When Pt8Al (I4/mmm) (-3% uniaxial deformation along [001], cell otherwise fixed) is calculated with OFR2, the computed E_gap is 0.00 eV.

In experiments on unstrained Pb3O4 (red lead, P42/mbc), the band gap is 2.25 eV. When lead(II,IV) oxide (Pbam) ((001) biaxial strain, ε = -0.5%) is calculated with PBEsol, the computed E_gap is 0.91 eV.

We ran rVV10 on C23H12F3NO6S4 (P-1) and found that its computed E_gap is 0.95 eV.

We ran PBE0 on NaGaTe2 (P-4m2) (-1% biaxial strain in the (001) plane) and found that its computed E_gap is 1.80 eV.

When Pb2LiCuS2F2 (P-4m2) is calculated with PBE0-1/3, the computed E_gap is 3.21 eV.

We ran LAK on TaPtSi (P-62m) and found that its computed E_gap is 0.00 eV.

We ran HSE06 on Cs3NaAu2Sb2 (Pm) and found that its computed E_gap is 1.40 eV.

When TaNb2Mo3 (I4/mmm) is calculated with LDA, the computed E_gap is 0.00 eV.

We ran CAM-B3LYP on Ag2CdGeSSe3 (Cm) and found that its computed E_gap is 3.49 eV.

When Co4Pt5Cu (P4/mmm) ((001) biaxial strain, ε = +2%) is calculated with HISS, the computed E_gap is 0.00 eV.

When SrGaBi2 (P4/mmm) is calculated with TM, the computed E_gap is 0.00 eV.

We ran rVV10 on C2H8CdI2N4O2 (P2_1/c) and found that its computed E_gap is 2.49 eV.